diamond (carbon), F$_{\mathrm{C}}$, neutral charge state, 1 unpaired electron, defect concentration 1 × 10²⁰ cm⁻³ by r2SCAN + T-matrix and Boltzmann transport (remark: this method missed its lab check; leaves out scattering by the defect's spin or reorientation) → mean inverse phonon lifetime at 4 THz from defect-induced force-constant changes alone 0.49 ns⁻¹, mean inverse phonon lifetime at 6 THz from defect-induced force-constant changes alone 2.9 ns⁻¹, mean inverse phonon lifetime at 8 THz from defect-induced force-constant changes alone 13 ns⁻¹, mean inverse phonon lifetime at 12 THz from defect-induced force-constant changes alone 250 ns⁻¹, mean inverse phonon lifetime at 16 THz from defect-induced force-constant changes alone 140 ns⁻¹, mean inverse phonon lifetime at 24 THz from defect-induced force-constant changes alone 120 ns⁻¹
cubic boron arsenide, Ga$_{\mathrm{B}}$, uncharged defects, concentration 1×10^20 cm^-3 by PBEsol (partly with r2SCAN force constants) + T-matrix and Boltzmann transport (remark: the same calculation in r2SCAN missed its lab check) → mean inverse phonon lifetime at 1.5 THz from defect-induced force-constant changes alone 0.094 ns⁻¹, mean inverse phonon lifetime at 2 THz from defect-induced force-constant changes alone 0.33 ns⁻¹, mean inverse phonon lifetime at 3 THz from defect-induced force-constant changes alone 2.8 ns⁻¹, mean inverse phonon lifetime at 4 THz from defect-induced force-constant changes alone 45 ns⁻¹, mean inverse phonon lifetime at 6 THz from defect-induced force-constant changes alone 37 ns⁻¹, mean inverse phonon lifetime at 8 THz from defect-induced force-constant changes alone 18 ns⁻¹
4H-silicon carbide, Al$_{\mathrm{i}}$, 4H, q = +3, without phonon-carrier scattering, n$_{def}$ = 1×10²⁰ cm⁻³ by HSE06 (partly with r2SCAN force constants) + T-matrix and Boltzmann transport (remark: the same calculation in r2SCAN missed its lab check on dopants that give free carriers; the defect's scattering is probably a little low) → mean inverse phonon lifetime at 2 THz from defect-induced force-constant changes alone 0.051 ns⁻¹, mean inverse phonon lifetime at 3 THz from defect-induced force-constant changes alone 0.28 ns⁻¹, mean inverse phonon lifetime at 4 THz from defect-induced force-constant changes alone 1.0 ns⁻¹, mean inverse phonon lifetime at 6 THz from defect-induced force-constant changes alone 7.8 ns⁻¹, mean inverse phonon lifetime at 8 THz from defect-induced force-constant changes alone 87 ns⁻¹, mean inverse phonon lifetime at 12 THz from defect-induced force-constant changes alone 200 ns⁻¹
diamond cubic silicon, Ti$_{\mathrm{Si}}$, uncharged defects, concentration 1×10^20 cm^-3 by HSE06 (partly with r2SCAN force constants) + T-matrix and Boltzmann transport (remark: the same calculation in r2SCAN missed its lab check; from a small supercell, whose images affect the defect strongly) → mean inverse phonon lifetime at 1 THz from defect-induced force-constant changes alone 0.35 ns⁻¹, mean inverse phonon lifetime at 1.5 THz from defect-induced force-constant changes alone 2.0 ns⁻¹, mean inverse phonon lifetime at 2 THz from defect-induced force-constant changes alone 8.3 ns⁻¹, mean inverse phonon lifetime at 3 THz from defect-induced force-constant changes alone 210 ns⁻¹, mean inverse phonon lifetime at 4 THz from defect-induced force-constant changes alone 220 ns⁻¹, mean inverse phonon lifetime at 6 THz from defect-induced force-constant changes alone 120 ns⁻¹
zinc-blende aluminum arsenide (F-43m, No. 216), Sn$_{\mathrm{Al}}$, defect charge +1, concentration 1e20 cm⁻³, carrier-phonon scattering not included by r2SCAN + T-matrix and Boltzmann transport (remark: this method missed its lab check on dopants that give free carriers; the defect's scattering is probably a little low) → mean inverse phonon lifetime at 0.5 THz from defect-induced force-constant changes alone 0.00090 ns⁻¹, mean inverse phonon lifetime at 1 THz from defect-induced force-constant changes alone 0.026 ns⁻¹, mean inverse phonon lifetime at 1.5 THz from defect-induced force-constant changes alone 0.19 ns⁻¹, mean inverse phonon lifetime at 2 THz from defect-induced force-constant changes alone 0.93 ns⁻¹, mean inverse phonon lifetime at 3 THz from defect-induced force-constant changes alone 17 ns⁻¹, mean inverse phonon lifetime at 4 THz from defect-induced force-constant changes alone 7.1 ns⁻¹
monoclinic HfO2 (P21/c), Y on Hf's site, charge -1, no free-carrier scattering, 1e20 defects/cm³ by PBEsol (partly with r2SCAN force constants) + T-matrix and Boltzmann transport (remark: the same calculation in r2SCAN missed its lab check on dopants that give free carriers; the defect's scattering is probably a little low; the host's anharmonic force constants fit less well than usual) → mean inverse phonon lifetime at 1.5 THz from defect-induced force-constant changes alone 0.69 ns⁻¹, mean inverse phonon lifetime at 2 THz from defect-induced force-constant changes alone 2.2 ns⁻¹, mean inverse phonon lifetime at 3 THz from defect-induced force-constant changes alone 9.0 ns⁻¹, mean inverse phonon lifetime at 4 THz from defect-induced force-constant changes alone 19 ns⁻¹, mean inverse phonon lifetime at 6 THz from defect-induced force-constant changes alone 29 ns⁻¹, mean inverse phonon lifetime at 8 THz from defect-induced force-constant changes alone 46 ns⁻¹
β-silicon nitride, Fe$_{\mathrm{Si}}$, charge state -1, 5 unpaired electrons, free-carrier scattering neglected, defect concentration 1 × 10²⁰ cm⁻³ by PBEsol (partly with r2SCAN force constants) + T-matrix and Boltzmann transport (remark: the same calculation in r2SCAN missed its lab check on dopants that give free carriers; the defect's scattering is probably a little low; leaves out scattering by the defect's spin or reorientation; this method makes the pure crystal's conductivity far too high) → mean inverse phonon lifetime at 2 THz from defect-induced force-constant changes alone 0.58 ns⁻¹, mean inverse phonon lifetime at 3 THz from defect-induced force-constant changes alone 5.3 ns⁻¹, mean inverse phonon lifetime at 4 THz from defect-induced force-constant changes alone 9.3 ns⁻¹, mean inverse phonon lifetime at 6 THz from defect-induced force-constant changes alone 86 ns⁻¹, mean inverse phonon lifetime at 8 THz from defect-induced force-constant changes alone 120 ns⁻¹, mean inverse phonon lifetime at 12 THz from defect-induced force-constant changes alone 87 ns⁻¹
gallium antimonide-I, Ge$_{\mathrm{Ga}}$, defect charge +1, concentration 1e20 cm⁻³, carrier-phonon scattering not included by HSE06 (partly with r2SCAN force constants) + T-matrix and Boltzmann transport (remark: the same calculation in r2SCAN missed its lab check on dopants that give free carriers; the defect's scattering is probably a little low; the change in the bonds probably reaches beyond the atoms calculated) → mean inverse phonon lifetime at 0.5 THz from defect-induced force-constant changes alone 0.0022 ns⁻¹, mean inverse phonon lifetime at 1 THz from defect-induced force-constant changes alone 0.043 ns⁻¹, mean inverse phonon lifetime at 1.5 THz from defect-induced force-constant changes alone 1.6 ns⁻¹, mean inverse phonon lifetime at 2 THz from defect-induced force-constant changes alone 8.9 ns⁻¹, mean inverse phonon lifetime at 3 THz from defect-induced force-constant changes alone 1.4 ns⁻¹
wurtzite AlN (P63mc), Sb on Al's site, neutral, 1e20 defects/cm³ by PBEsol (partly with r2SCAN force constants) + T-matrix and Boltzmann transport (remark: the same calculation in r2SCAN missed its lab check) → mean inverse phonon lifetime at 2 THz from defect-induced force-constant changes alone 4.6 ns⁻¹, mean inverse phonon lifetime at 3 THz from defect-induced force-constant changes alone 66 ns⁻¹, mean inverse phonon lifetime at 4 THz from defect-induced force-constant changes alone 330 ns⁻¹, mean inverse phonon lifetime at 6 THz from defect-induced force-constant changes alone 95 ns⁻¹, mean inverse phonon lifetime at 8 THz from defect-induced force-constant changes alone 110 ns⁻¹, mean inverse phonon lifetime at 12 THz from defect-induced force-constant changes alone 89 ns⁻¹
zinc-blende Ge$_{0.5}$Si$_{0.5}$, P$_{\mathrm{Ge}}$, ordered cell, defect charge +1, defect density 1e20 cm⁻³, scattering by free carriers not included by PBEsol (partly with r2SCAN force constants) + T-matrix and Boltzmann transport (remark: the same calculation in r2SCAN missed its lab check on dopants that give free carriers; the real, disordered material conducts heat much less well) → mean inverse phonon lifetime at 0.5 THz from defect-induced force-constant changes alone 0.00045 ns⁻¹, mean inverse phonon lifetime at 1 THz from defect-induced force-constant changes alone 0.0071 ns⁻¹, mean inverse phonon lifetime at 1.5 THz from defect-induced force-constant changes alone 0.046 ns⁻¹, mean inverse phonon lifetime at 2 THz from defect-induced force-constant changes alone 0.43 ns⁻¹, mean inverse phonon lifetime at 3 THz from defect-induced force-constant changes alone 17 ns⁻¹, mean inverse phonon lifetime at 4 THz from defect-induced force-constant changes alone 17 ns⁻¹
zinc-blende aluminium phosphide (F-43m, No. 216), B$_{\mathrm{Al}}$, uncharged defects, concentration 1×10^20 cm^-3 by r2SCAN + T-matrix and Boltzmann transport (remark: this method missed its lab check) → mean inverse phonon lifetime at 1 THz from defect-induced force-constant changes alone 0.036 ns⁻¹, mean inverse phonon lifetime at 1.5 THz from defect-induced force-constant changes alone 0.20 ns⁻¹, mean inverse phonon lifetime at 2 THz from defect-induced force-constant changes alone 0.80 ns⁻¹, mean inverse phonon lifetime at 3 THz from defect-induced force-constant changes alone 7.3 ns⁻¹, mean inverse phonon lifetime at 4 THz from defect-induced force-constant changes alone 37 ns⁻¹, mean inverse phonon lifetime at 6 THz from defect-induced force-constant changes alone 88 ns⁻¹
β-gallium(III) oxide, Ge$_{\mathrm{Ga}}$, tetrahedrally coordinated Ga site, charge state +1, free-carrier scattering neglected, defect concentration 1 × 10²⁰ cm⁻³ by HSE06 (partly with r2SCAN force constants) + T-matrix and Boltzmann transport (remark: the same calculation in r2SCAN missed its lab check on dopants that give free carriers; the defect's scattering is probably a little low) → mean inverse phonon lifetime at 1.5 THz from defect-induced force-constant changes alone 0.27 ns⁻¹, mean inverse phonon lifetime at 2 THz from defect-induced force-constant changes alone 1.8 ns⁻¹, mean inverse phonon lifetime at 3 THz from defect-induced force-constant changes alone 6.7 ns⁻¹, mean inverse phonon lifetime at 4 THz from defect-induced force-constant changes alone 23 ns⁻¹, mean inverse phonon lifetime at 6 THz from defect-induced force-constant changes alone 18 ns⁻¹
BN (F-43m), Cr on B's site, charge +1, 2 unpaired electrons, no free-carrier scattering, 1e20 defects/cm³ by r2SCAN + T-matrix and Boltzmann transport (remark: this method missed its lab check on dopants that give free carriers; the defect's scattering is probably a little low; leaves out scattering by the defect's spin or reorientation) → mean inverse phonon lifetime at 3 THz from defect-induced force-constant changes alone 0.21 ns⁻¹, mean inverse phonon lifetime at 4 THz from defect-induced force-constant changes alone 0.71 ns⁻¹, mean inverse phonon lifetime at 6 THz from defect-induced force-constant changes alone 4.6 ns⁻¹, mean inverse phonon lifetime at 8 THz from defect-induced force-constant changes alone 23 ns⁻¹, mean inverse phonon lifetime at 12 THz from defect-induced force-constant changes alone 230 ns⁻¹, mean inverse phonon lifetime at 16 THz from defect-induced force-constant changes alone 120 ns⁻¹
zinc-blende gallium(III) arsenide (F-43m, No. 216), Li$_{\mathrm{i}}$, defect charge +1, concentration 1e20 cm⁻³, carrier-phonon scattering not included by PBEsol (partly with r2SCAN force constants) + T-matrix and Boltzmann transport (remark: the same calculation in r2SCAN missed its lab check on dopants that give free carriers; the defect's scattering is probably a little low) → mean inverse phonon lifetime at 0.5 THz from defect-induced force-constant changes alone 0.0032 ns⁻¹, mean inverse phonon lifetime at 1 THz from defect-induced force-constant changes alone 0.085 ns⁻¹, mean inverse phonon lifetime at 1.5 THz from defect-induced force-constant changes alone 1.2 ns⁻¹, mean inverse phonon lifetime at 2 THz from defect-induced force-constant changes alone 13 ns⁻¹, mean inverse phonon lifetime at 3 THz from defect-induced force-constant changes alone 40 ns⁻¹, mean inverse phonon lifetime at 4 THz from defect-induced force-constant changes alone 7.8 ns⁻¹
indium gallium zinc oxide (R3m, No. 160), H$_{\mathrm{i}}$, ordered cell, defect charge +1, defect density 1e20 cm⁻³, scattering by free carriers not included by r2SCAN + T-matrix and Boltzmann transport (remark: this method missed its lab check on dopants that give free carriers; the defect's scattering is probably a little low; the real, disordered material conducts heat much less well; rough, as an atom is too loosely held to be harmonic) → mean inverse phonon lifetime at 0.5 THz from defect-induced force-constant changes alone 0.078 ns⁻¹, mean inverse phonon lifetime at 1 THz from defect-induced force-constant changes alone 1.2 ns⁻¹, mean inverse phonon lifetime at 1.5 THz from defect-induced force-constant changes alone 9.8 ns⁻¹, mean inverse phonon lifetime at 2 THz from defect-induced force-constant changes alone 56 ns⁻¹, mean inverse phonon lifetime at 3 THz from defect-induced force-constant changes alone 73 ns⁻¹, mean inverse phonon lifetime at 4 THz from defect-induced force-constant changes alone 61 ns⁻¹
hexagonal gallium(III) nitride, Hg$_{\mathrm{Ga}}$, defect charge -1, concentration 1e20 cm⁻³, carrier-phonon scattering not included by r2SCAN + T-matrix and Boltzmann transport (remark: this method missed its lab check on dopants that give free carriers; the defect's scattering is probably a little low) → mean inverse phonon lifetime at 1 THz from defect-induced force-constant changes alone 0.059 ns⁻¹, mean inverse phonon lifetime at 1.5 THz from defect-induced force-constant changes alone 0.34 ns⁻¹, mean inverse phonon lifetime at 2 THz from defect-induced force-constant changes alone 1.5 ns⁻¹, mean inverse phonon lifetime at 3 THz from defect-induced force-constant changes alone 71 ns⁻¹, mean inverse phonon lifetime at 4 THz from defect-induced force-constant changes alone 66 ns⁻¹, mean inverse phonon lifetime at 6 THz from defect-induced force-constant changes alone 47 ns⁻¹
B1 magnesia, Sb$_{\mathrm{Mg}}$, defect charge +3, concentration 1e20 cm⁻³, carrier-phonon scattering not included by r2SCAN + T-matrix and Boltzmann transport (remark: this method missed its lab check on dopants that give free carriers; the defect's scattering is probably a little low) → mean inverse phonon lifetime at 2 THz from defect-induced force-constant changes alone 0.60 ns⁻¹, mean inverse phonon lifetime at 3 THz from defect-induced force-constant changes alone 2.6 ns⁻¹, mean inverse phonon lifetime at 4 THz from defect-induced force-constant changes alone 6.1 ns⁻¹, mean inverse phonon lifetime at 6 THz from defect-induced force-constant changes alone 49 ns⁻¹, mean inverse phonon lifetime at 8 THz from defect-induced force-constant changes alone 140 ns⁻¹, mean inverse phonon lifetime at 12 THz from defect-induced force-constant changes alone 230 ns⁻¹
B4 zinc(II) oxide, Li$_{\mathrm{i}}$, defect charge +1, concentration 1e20 cm⁻³, carrier-phonon scattering not included by HSE06 (partly with r2SCAN force constants) + T-matrix and Boltzmann transport (remark: the same calculation in r2SCAN missed its lab check on dopants that give free carriers; the defect's scattering is probably a little low; the longest shear waves are probably too slow) → mean inverse phonon lifetime at 0.5 THz from defect-induced force-constant changes alone 0.011 ns⁻¹, mean inverse phonon lifetime at 1 THz from defect-induced force-constant changes alone 0.18 ns⁻¹
alpha-aluminum oxide, Er$_{\mathrm{Al}}$, uncharged defects, concentration 1×10^20 cm^-3 by PBEsol (partly with r2SCAN force constants) + T-matrix and Boltzmann transport (remark: the same calculation in r2SCAN missed its lab check) → mean inverse phonon lifetime at 2 THz from defect-induced force-constant changes alone 0.57 ns⁻¹, mean inverse phonon lifetime at 3 THz from defect-induced force-constant changes alone 3.6 ns⁻¹, mean inverse phonon lifetime at 4 THz from defect-induced force-constant changes alone 17 ns⁻¹, mean inverse phonon lifetime at 6 THz from defect-induced force-constant changes alone 140 ns⁻¹, mean inverse phonon lifetime at 8 THz from defect-induced force-constant changes alone 120 ns⁻¹, mean inverse phonon lifetime at 12 THz from defect-induced force-constant changes alone 130 ns⁻¹
α-beryllia, Ga$_{\mathrm{Be}}$, defect charge +1, concentration 1e20 cm⁻³, carrier-phonon scattering not included by r2SCAN + T-matrix and Boltzmann transport (remark: this method missed its lab check on dopants that give free carriers; the defect's scattering is probably a little low) → mean inverse phonon lifetime at 3 THz from defect-induced force-constant changes alone 0.23 ns⁻¹, mean inverse phonon lifetime at 4 THz from defect-induced force-constant changes alone 0.83 ns⁻¹, mean inverse phonon lifetime at 6 THz from defect-induced force-constant changes alone 5.9 ns⁻¹, mean inverse phonon lifetime at 8 THz from defect-induced force-constant changes alone 33 ns⁻¹, mean inverse phonon lifetime at 12 THz from defect-induced force-constant changes alone 53 ns⁻¹, mean inverse phonon lifetime at 16 THz from defect-induced force-constant changes alone 37 ns⁻¹
bixbyite indium(III) oxide (Ia-3, No. 206), Ta$_{\mathrm{In}}$, In position of site symmetry C2, defect charge +2, defect density 1E20/cm³, electron-phonon scattering not included by PBEsol (partly with r2SCAN force constants) + T-matrix and Boltzmann transport (remark: the same calculation in r2SCAN missed its lab check on dopants that give free carriers; the defect's scattering is probably a little low) → mean inverse phonon lifetime at 0.5 THz from defect-induced force-constant changes alone 0.022 ns⁻¹, mean inverse phonon lifetime at 1 THz from defect-induced force-constant changes alone 0.34 ns⁻¹, mean inverse phonon lifetime at 1.5 THz from defect-induced force-constant changes alone 1.8 ns⁻¹, mean inverse phonon lifetime at 2 THz from defect-induced force-constant changes alone 6.9 ns⁻¹, mean inverse phonon lifetime at 3 THz from defect-induced force-constant changes alone 46 ns⁻¹, mean inverse phonon lifetime at 4 THz from defect-induced force-constant changes alone 53 ns⁻¹
zinc-blende BP (F-43m), N on P's site, neutral, 1e20 defects/cm³ by r2SCAN + T-matrix and Boltzmann transport (remark: this method missed its lab check) → mean inverse phonon lifetime at 1.5 THz from defect-induced force-constant changes alone 0.0028 ns⁻¹, mean inverse phonon lifetime at 2 THz from defect-induced force-constant changes alone 0.0092 ns⁻¹, mean inverse phonon lifetime at 3 THz from defect-induced force-constant changes alone 0.053 ns⁻¹, mean inverse phonon lifetime at 4 THz from defect-induced force-constant changes alone 0.20 ns⁻¹, mean inverse phonon lifetime at 6 THz from defect-induced force-constant changes alone 1.7 ns⁻¹, mean inverse phonon lifetime at 8 THz from defect-induced force-constant changes alone 10 ns⁻¹
zinc-blende indium(III) phosphide, F$_{\mathrm{P}}$, 1×10²⁰ cm⁻³ neutral defects, fluorine relaxed off-site into a vacancy–interstitial-like configuration by HSE06 (partly with r2SCAN force constants) + T-matrix and Boltzmann transport (remark: the same calculation in r2SCAN missed its lab check; rough, as an atom is too loosely held to be harmonic) → mean inverse phonon lifetime at 0.5 THz from defect-induced force-constant changes alone 0.24 ns⁻¹, mean inverse phonon lifetime at 1 THz from defect-induced force-constant changes alone 9.0 ns⁻¹, mean inverse phonon lifetime at 1.5 THz from defect-induced force-constant changes alone 90 ns⁻¹, mean inverse phonon lifetime at 2 THz from defect-induced force-constant changes alone 62 ns⁻¹, mean inverse phonon lifetime at 3 THz from defect-induced force-constant changes alone 84 ns⁻¹